Computed values

The reaction O(surface) + H2S(g) → S(surface) + H2O(g) on initially bare α-quartz SiO2(0001), closed by siloxane bridges, after replacing 4.9 O per nm² by S (1.44 nm² cell) was studied in RPBE//r2SCAN+rVV10 (remark: not checked against measurements), where its avg. reaction energy, zero to current coverage equals 1.00 eV and its mean energy change of the reaction on going from 3.5 nm⁻² to this coverage equals 1.14 eV.